First-principles data

[r2SCAN with hybrid band edges] SiGe channel with an a-Y₀.₆Si₀.₄O₁.₇ dielectric (remark: a learned potential made the glass; this method failed its lab check): electron barrier = 2.466 eV, hole barrier = 3.56 eV
[r2SCAN+rVV10 with HSE06 band edges] Sr₃SnO(110)/Ge₂ON₂(110) (remark: this method failed a lab check: a barrier's change between two metals on one substrate): electron barrier = 1.38 eV, hole barrier = 3.08 eV